{"formula": "clean m-HfO₂(1̄11)", "case": "one impact of a neutral 15 eV Ar atom, incident along the normal, aimed at a point 0.1 Å from the middle of the widest gap between the top atoms, on a line that passes 0.30 Å from O 2.0 Å below the top and 1.78 Å from Hf 1.5 Å below the top, slab at 0 K, depths below the host's highest atom, negative above it", "xc": "r²SCAN molecular dynamics", "remark": "one trajectory, not a mean", "r(projectile–nearest atom) at t = 1.3 fs [Å]": 3.47, "r(projectile–nearest atom) at t = 8.9 fs [Å]": 3.02, "r(projectile–nearest atom) at t = 16.6 fs [Å]": 2.66, "r(projectile–nearest atom) at t = 24.4 fs [Å]": 2.45, "r(projectile–nearest atom) at t = 33 fs [Å]": 2.05, "r(projectile–nearest atom) at t = 42.1 fs [Å]": 1.88}